## SrGa3Sn in Imm2
r²SCAN results
elastic constant C<sub>11</sub>: 60.9 GPa
elastic constant C<sub>12</sub>: 57.4 GPa
elastic constant C<sub>13</sub>: 36.2 GPa
elastic constant C<sub>22</sub>: 68.1 GPa
elastic constant C<sub>23</sub>: 27.2 GPa
elastic constant C<sub>33</sub>: 92.9 GPa

## ZnNiSc<sub>4</sub> in F-43m
r²SCAN results
Sc–Ni nearest-neighbor distance: 2.59 Å
Zn–Zn nearest-neighbor distance: 2.76 Å
Sc–Zn nearest-neighbor distance: 3.00 Å

## Co3Ir in Pm-3m, 193Ir Mössbauer spectrum
r²SCAN results
Ir Mössbauer shift δ (w.r.t. Ir metal): 0.67 mm/s
electric quadrupole splitting at the iridium nucleus: 0.00 mm/s

## Ru<sub>2</sub>ScSi in P4/mmm
r²SCAN results
volume per atom: 14.0 Å³/atom

## C6H6BrN5 in P21
r2SCAN+rVV10 results
modulus of rigidity (G): 5.9 GPa
Young's modulus: 15.8 GPa
ν: 0.34
theoretical density: 1.90 g/cm^3
bulk modulus of elasticity: 15.4 GPa
universal elastic anisotropy index: 5.6

## CuCoLaP<sub>2</sub> in I-4m2
r²SCAN results
B<sub>0</sub>: 104 GPa

## Cs2Sb4S7 in P21/c
r2SCAN+rVV10 results
energy separation between the two highest valence bands: 0.00 eV

## Ni<sub>4</sub>Ba<sub>3</sub>Ge<sub>4</sub> in Immm
r²SCAN results
formation enthalpy: -0.38 eV per atom

## Y4InAlO in Cmcm
r²SCAN results
occupation n_3p per Al atom: 2.6
Al 3p-band center vs. E<sub>F</sub> (occupied states): -1.42 eV
occupation n_2p per O atom: 4.9
O 2p-band center vs. E<sub>F</sub> (occupied states): -6.12 eV

## C<sub>19</sub>H<sub>16</sub>O<sub>3</sub> in P-1
r2SCAN+rVV10 shifted to the HSE06 gap results
refractive index n (λ → ∞): 1.91
electronic dielectric constant: 3.67
refractive index at 589 nm: 2.10
long-wavelength refractive-index anisotropy: 0.543
optical anisotropy Δn (589 nm): 0.823
direct optical absorption onset E<sub>onset</sub> at 1 μm⁻¹: 2.40 eV

## Zn<sub>5</sub>Ni<sub>4</sub>La<sub>2</sub> in Fmmm
r²SCAN results
avg. Bader charge (La): 1.41 e
avg. Bader charge (Ni): -0.55 e
avg. Bader charge (Zn): -0.13 e

## C12H11IN2O in P-1
r2SCAN with spin–orbit coupling results
spin-orbit-induced spin splitting in the valence band: 0.00 meV
coefficient α of the SOC-induced valence-band spin splitting: 0.00 eV Å
SOC-induced conduction-band spin splitting: 0.00 meV
spin-splitting parameter α of the conduction band: 0.00 eV Å

## Ca3Cu2Zn7 in R-3m
r²SCAN results
B<sub>0</sub>: 66 GPa

## Au<sub>5</sub>PtSr<sub>6</sub> in Cmmm
r²SCAN results
Sr–Pt nearest-neighbor distance: 3.22 Å
Sr–Au nearest-neighbor distance: 3.24 Å

## Mn<sub>7</sub>C<sub>3</sub> in Pnma
r²SCAN results
interband ε<sub>2</sub> at 3 eV: 16
interband ε<sub>2</sub> at 5 eV: 9.0

## Cs2TeS in Pnma
r2SCAN+rVV10 results
principal EFG component V<sub>zz</sub> at the S site: 18.2 ×10²¹ V/m²
η<sub>Q</sub>(S): 0.27
unsigned quadrupole coupling constant (QCC) of S: 30.5 MHz
position of the highest-frequency peak in the sulfur NQR spectrum: 15.4 MHz